Computed values

According to GLLB-SC, a (110) slab of hawleyite (CdS) (film 6.2 angstroms in thickness) has a calculated smallest direct gap of 3.325 eV. Experimentally, bulk CdS (sphalerite, F-43m) has a band gap of 2.42 eV (298 K).